[ωB97M-V//ωB97X-D3(BJ)] gaseous MoCl5(NH2), name: amidopentachloromolybdenum (remark: not checked against measurements): EA_v = 4.25 eV, adiabatic electron affinity = 4.66 eV
[ωB97M-V//ωB97X-D3(BJ)] gaseous Ru(allyl)(CO)2, name: (allyl)dicarbonylruthenium (remark: not checked against measurements; unsure, as CCSD(T) disagrees): EA_v = 1.37 eV, adiabatic electron affinity = 1.54 eV
[ωB97M-V//ωB97X-D3(BJ)] gaseous VCl3(NHtBu), name: (tert-butylamido)trichlorovanadium (remark: not checked against measurements): EA_v = 2.66 eV, adiabatic electron affinity = 3.25 eV, VDE of the anion = 3.67 eV